InGaZnO₄ (amorphous, quench rate = 3 K/ps), Ga atom (bonded to 5 O at 1.87 to 2.13 Å) (the higher in coupling of 2 such), defect-free, melt-quenched sample 3 by HSE06 on r²SCAN geometries (remark: such values missed their lab check; a learned potential made the glass) -> quadrupole coupling C_Q of ⁷¹Ga -15.8 MHz